Simulation summary

compound  symmetry  theory  calculated smallest valence-to-conduction band gap at the same k-point [eV]  hole effective mass (harmonic mean over directions) [mₑ]
monoclinic ScTl5S4  C2/m, no. 12  DFT-HSE06  2.027  0.454